With DFT (PBEsol), we obtain for PdInSn (R3m) a heat of formation of -0.24 eV atom⁻¹. With hybrid DFT (HSE06), we obtain for IrIn2 (Fm-3m) a heat of formation of -0.28 eV atom⁻¹. With PBEsol+D3(BJ), we obtain for C2H8CdI2N4Te2 (P21/c) (remark: doubtful: it includes the strain energy of another functional's geometry) a heat of formation of -0.30 eV atom⁻¹. Calculations on YSc2InN4 (Cm) with PET-OMat-S (machine-learned potential) yield a heat of formation of -1.33 eV atom⁻¹. Calculations on NbNi4Co (F-43m) with DFT (LDA) (remark: doubtful: it includes the strain energy of another functional's geometry) yield a heat of formation of -0.17 eV atom⁻¹. With LAK, we obtain for PbWSSe3 (Pm) (remark: doubtful: it includes the strain energy of another functional's geometry) a heat of formation of -0.27 eV atom⁻¹. With SOGGA, we obtain for Zr2AgAuIn4 (Amm2) a heat of formation of -0.30 eV atom⁻¹. With r2SCAN+D3(BJ), we obtain for C10H8BI2N2 (P-1) a heat of formation of -0.14 eV atom⁻¹. Calculations on HfRh2Al5 (Cm) with DFT (PBEsol) yield a heat of formation of -0.50 eV atom⁻¹. Calculations on Tl2TeCl4Br2 (I4/mmm) with DFT (PBEsol) yield a heat of formation of -0.80 eV atom⁻¹. Calculations on Ti5FeZn4 (P4/mmm) with DFT (LDA) yield a heat of formation of -0.28 eV atom⁻¹. Calculations on BaCu2Ga2 (P4/nmm) with DFT (r2SCAN) yield a heat of formation of -0.25 eV atom⁻¹. With hybrid DFT (HSE06), we obtain for MgTiF6 (R-3) a heat of formation of -3.67 eV atom⁻¹. Calculations on Hf3GaC (Pm-3m) with DFT (PBEsol) yield a heat of formation of -0.54 eV atom⁻¹. Calculations on MnFe2Al3 (P4/mmm) with DFT (PBEsol) yield a heat of formation of -0.33 eV atom⁻¹. Calculations on MgHfPtZn (P4_2/mmc) with PET-OMAD-S (machine-learned potential) yield a heat of formation of -0.60 eV atom⁻¹.